C$_{7}$H$_{6}$Cl$_{2}$O$_{3}$S (P-1, no. 2) / r²SCAN+rVV10 / elastic modulus c$_{45}$ 3.2 GPa / elastic modulus c$_{46}$ -1.3 GPa / elastic modulus c$_{56}$ -0.4 GPa
EuNi2Ge2 (I4/mmm) / r²SCAN / elastic modulus c$_{11}$ 178 GPa / elastic modulus c$_{12}$ 45.7 GPa / elastic modulus c$_{13}$ 70.6 GPa / elastic modulus c$_{33}$ 132 GPa / elastic modulus c$_{44}$ 49.5 GPa / elastic modulus c$_{66}$ 30.2 GPa
Y$_{3}$Rh$_{9}$Sn$_{3}$As$_{2}$ (P-62m, no. 189) / r²SCAN / elastic modulus c$_{11}$ 249 GPa / elastic modulus c$_{12}$ 104 GPa / elastic modulus c$_{13}$ 126 GPa / elastic modulus c$_{33}$ 254 GPa / elastic modulus c$_{44}$ 68.9 GPa
Ti5Ta2Al2 (C2/m) / r²SCAN / elastic modulus c$_{44}$ 98.9 GPa / elastic modulus c$_{55}$ 45.7 GPa / elastic modulus c$_{66}$ 99.0 GPa / elastic modulus c$_{15}$ 5.7 GPa / elastic modulus c$_{25}$ 9.6 GPa / elastic modulus c$_{35}$ -2.0 GPa
SrLaMnSbO$_{6}$ (Pc, no. 7) / r²SCAN+U / elastic modulus c$_{11}$ 236 GPa / elastic modulus c$_{12}$ 103 GPa / elastic modulus c$_{13}$ 111 GPa / elastic modulus c$_{22}$ 204 GPa / elastic modulus c$_{23}$ 99.2 GPa / elastic modulus c$_{33}$ 221 GPa
Ca$_{2}$AgScSe$_{4}$ (P2/m, no. 10) / r²SCAN / elastic modulus c$_{46}$ 7.0 GPa
KB$_{3}$H$_{8}$ (P2$_{1}$/m, no. 11) / r²SCAN / elastic modulus c$_{44}$ 6.0 GPa / elastic modulus c$_{55}$ 8.5 GPa / elastic modulus c$_{66}$ 6.3 GPa / elastic modulus c$_{15}$ -1.7 GPa / elastic modulus c$_{25}$ 0.1 GPa / elastic modulus c$_{35}$ -6.8 GPa
Y$_{4}$Ir$_{2}$Zn (R-3m, no. 166) / r²SCAN / elastic modulus c$_{11}$ 126 GPa / elastic modulus c$_{12}$ 80.6 GPa / elastic modulus c$_{13}$ 75.9 GPa / elastic modulus c$_{33}$ 130 GPa / elastic modulus c$_{44}$ 42.7 GPa / elastic modulus c$_{14}$ 8.3 GPa
Ca$_{2}$Ir$_{2}$B (Immm, no. 71) / r²SCAN / elastic modulus c$_{44}$ 23.7 GPa / elastic modulus c$_{55}$ 4.0 GPa / elastic modulus c$_{66}$ 70.5 GPa
calciborite (CaB$_{2}$O$_{4}$) / r²SCAN / elastic modulus c$_{44}$ 38.7 GPa / elastic modulus c$_{55}$ 92.1 GPa / elastic modulus c$_{66}$ 39.5 GPa
BiAs3 (R-3m) / r²SCAN+rVV10 / elastic modulus c$_{11}$ 87.6 GPa / elastic modulus c$_{12}$ 35.8 GPa / elastic modulus c$_{13}$ 35.5 GPa / elastic modulus c$_{33}$ 34.8 GPa / elastic modulus c$_{44}$ 25.0 GPa / elastic modulus c$_{14}$ 15.7 GPa
RhPt$_{3}$Bi$_{4}$ (P2/m, no. 10) / r²SCAN / elastic modulus c$_{11}$ 210 GPa / elastic modulus c$_{12}$ 87.2 GPa / elastic modulus c$_{13}$ 87.5 GPa / elastic modulus c$_{22}$ 156 GPa / elastic modulus c$_{23}$ 104 GPa / elastic modulus c$_{33}$ 157 GPa
Mg$_{2}$Pt$_{8}$As (P4/mmm, no. 123) / r²SCAN / elastic modulus c$_{11}$ 285 GPa / elastic modulus c$_{12}$ 171 GPa / elastic modulus c$_{13}$ 161 GPa / elastic modulus c$_{33}$ 265 GPa / elastic modulus c$_{44}$ 87.8 GPa / elastic modulus c$_{66}$ 109 GPa
BaSn$_{3}$ (P6$_{3}$/mmc, no. 194) / r²SCAN / elastic modulus c$_{11}$ 52.0 GPa / elastic modulus c$_{12}$ 24.7 GPa / elastic modulus c$_{13}$ 21.4 GPa / elastic modulus c$_{33}$ 57.3 GPa / elastic modulus c$_{44}$ 16.8 GPa
NaZr2AsTe2 (R-3m) / r²SCAN+rVV10 / elastic modulus c$_{11}$ 112 GPa / elastic modulus c$_{12}$ 41.8 GPa / elastic modulus c$_{13}$ 36.3 GPa / elastic modulus c$_{33}$ 88.7 GPa / elastic modulus c$_{44}$ 36.0 GPa / elastic modulus c$_{14}$ -2.2 GPa
CrTiO$_{4}$ (P2/c, no. 13) / r²SCAN+U / elastic modulus c$_{46}$ 0.1 GPa
FePd2 (I4/mmm) / r²SCAN / elastic modulus c$_{11}$ 211 GPa / elastic modulus c$_{12}$ 128 GPa / elastic modulus c$_{13}$ 169 GPa / elastic modulus c$_{33}$ 193 GPa / elastic modulus c$_{44}$ 85.7 GPa / elastic modulus c$_{66}$ 63.7 GPa
VO$_{2}$ (Cc, no. 9) / r²SCAN+U / elastic modulus c$_{46}$ 11.4 GPa
Ba$_{3}$GeO (Pnma, no. 62) / r²SCAN+rVV10 / elastic modulus c$_{11}$ 67.5 GPa / elastic modulus c$_{12}$ 24.1 GPa / elastic modulus c$_{13}$ 30.2 GPa / elastic modulus c$_{22}$ 73.6 GPa / elastic modulus c$_{23}$ 29.1 GPa / elastic modulus c$_{33}$ 74.0 GPa
BeAlSiO$_{4}$(OH) (P2$_{1}$/c, no. 14) / r²SCAN / elastic modulus c$_{11}$ 296 GPa / elastic modulus c$_{12}$ 86.4 GPa / elastic modulus c$_{13}$ 104 GPa / elastic modulus c$_{22}$ 263 GPa / elastic modulus c$_{23}$ 81.8 GPa / elastic modulus c$_{33}$ 326 GPa
MgNi$_{2}$AsO$_{6}$ (P1, no. 1) / r²SCAN+U / elastic modulus c$_{24}$ 5.8 GPa / elastic modulus c$_{25}$ -14.4 GPa / elastic modulus c$_{26}$ -6.1 GPa / elastic modulus c$_{34}$ 5.3 GPa / elastic modulus c$_{35}$ -3.8 GPa / elastic modulus c$_{36}$ 3.3 GPa
PrTaO$_{4}$ (P2$_{1}$/c, no. 14) / r²SCAN / elastic modulus c$_{46}$ -4.1 GPa
RbLaSe$_{2}$ (R-3m, no. 166) / r²SCAN+rVV10 / elastic modulus c$_{11}$ 70.8 GPa / elastic modulus c$_{12}$ 21.3 GPa / elastic modulus c$_{13}$ 22.8 GPa / elastic modulus c$_{33}$ 54.7 GPa / elastic modulus c$_{44}$ 22.8 GPa / elastic modulus c$_{14}$ 8.9 GPa
Ba$_{3}$CaTa$_{2}$O$_{9}$ (P-3m1, no. 164) / r²SCAN / elastic modulus c$_{11}$ 248 GPa / elastic modulus c$_{12}$ 81.1 GPa / elastic modulus c$_{13}$ 84.9 GPa / elastic modulus c$_{33}$ 229 GPa / elastic modulus c$_{44}$ 87.1 GPa / elastic modulus c$_{14}$ -10.0 GPa